Calculated properties

* chalcopyrite AgInS₂, Al dopant on an In site (Al_In), 1/8 substitution: rev-vdW-DF2 (remark: doubtful: it includes the strain energy of another functional's geometry) ΔE_sub -1.5 eV
* A15 Ta₃Au in Pm-3n, Pt dopant on an Au site (Pt_Au), 1/8 substitution: DFT (PBEsol) ΔE_sub -1.4 eV
* copper molybdenum bromide Cu₂MoBr₆, Cl dopant on a Br site (Cl_Br) in a sheet, 1/24 substitution: HSE06 hybrid DFT ΔE_sub -0.3 eV
* yttrium indium oxide Y₄In₂O in P2₁/m, P dopant on an O site (P_O), 1/4 substitution: SevenNet-l3i5 (machine-learned potential) ΔE_sub 3.8 eV